DFT results

formula	symmetry	system	functional	remark	ionization potential [eV]
AgScF4(010) surface	P2_1/c	7.8 Å thick film	DFT (r2SCAN)	-	6.67
Cs2MoOBr5	I4mm	(100) surface, 15.0 Å film	DFT (LDA)	-	5.37
PbLi2O3(010) surface	C2/c	4.6 Å thick film	DFT (LDA)	-	5.20
NbSiC2(100) surface	Pmn2_1	6.3 Å thick film	MVS	-	4.27
Bi2UO6(11-20) surface	P-3m1	5.8 Å thick film	hybrid DFT (HSE06)	-	6.86
In4Se3S	-	sheet	vdW-DF3-opt2	doubtful	6.25
In2Cs2As2O(010) surface	C2/m	10.8 Å thick film	AM05	-	3.43
ordered Hg0.5Zn0.5S(11-20) surface	R3m	7.9 Å thick film	DFT (PBEsol)	-	5.87
cotunnite-type MnF2(001) surface	-	3.4 Å thick film	HSEsol	not the ground state	7.51
double perovskite PtNiLa2O6(010) surface	-	5.7 Å thick film	hybrid DFT (HSE06)	-	6.08
Sc2Te3	R-3	(11-20) surface, 10.6 Å film	DFT (LDA)	-	5.62
AuSrAs(110) surface	I4_1md	7.7 Å thick film	HLE17	-	4.60
CdPb2SeTe2(100) surface	Imm2	8.7 Å thick film	DFT (PBEsol)	-	4.62
orthorhombic perovskite GaYO3(001) surface	-	7.9 Å thick film	r2SCAN+D3(BJ)	-	6.27
Rb2RuCl4Br2	I4/mmm	(100) surface, 14.2 Å film	DFT (r2SCAN)	doubtful: the run may have ended in a false, metastable or unconverged electronic or spin state	6.15
ordered AlP0.4Sb0.6(100) surface	I-4m2	6.2 Å thick film	HSE12s	-	5.15
Mo3W2S2Se8	-	Al_Mo defect (site 3 of 3) in a sheet, 1 in every 6 substituted	hybrid DFT (HSE06)	doubtful: the run may have ended in a false, metastable or unconverged electronic or spin state	5.37
K4BeP2	R-3m	(11-20) surface, 11.0 Å film	DFT (r2SCAN)	-	2.67
Ge2SeTe	Pmc21	sheet, 3 layers	TASK	doubtful: the cells may differ in a second way, such as a distortion that only some of them made, so their differences needn't come from the stated change	4.04
VBaS3(110) surface	C222_1	5.7 Å thick film	hybrid DFT (HSE06)	doubtful: the result may have an error that comes from the set-up or the analysis	4.84
ZnPS3	-	V_S (q = 0) defect (site 2 of 3) in a sheet, calculated in a cell of 30 atoms	DFT (PBEsol)	doubtful	6.37
Mn2As2O7	C2/m	(110) surface, 10.4 Å film	DFT (r2SCAN)	not the ground state	5.73
Rb2HOBr(010) surface	P2_1/m	8.8 Å thick film	hybrid DFT (HSE06)	-	5.80
SnSiGe2	Imm2	(110) surface, 11.8 Å film, hydrogen-capped	r2SCAN+rVV10	-	4.62